| formula | system | method | remark | ¹¹⁵In quadrupolar coupling constant C_Q [MHz] | quadrupole asymmetry parameter η |
|---|---|---|---|---|---|
| amorphous InGaZnO4 | In atom (bonded to 4 O; to 5 O without the defect; 2.74 Å from the defect) at an O vacancy (charge 0; the missing O was bonded to 2 In, 1 Ga and 1 Zn; nearest metals Ga at 1.4 Å, In at 2.0 Å, Zn at 2.5 Å, In at 2.7 Å and Zn at 3.2 Å) | r2SCAN meta-GGA | such values missed their lab check, which had only other elements; a learned potential made the glass | -129 | 0.76 |